DFT results

La5AgTe4 [Immm] by r2SCAN+rVV10 (remark: metallic, and in good metals electrons carry most of the heat) → K/G 2.27, compressional wave velocity 3.74 km/s, shear sound velocity 1.97 km/s, mean sound speed 2.20 km/s, Debye temperature TD 204 K, minimum phonon thermal conductivity 0.41 W m-1 K-1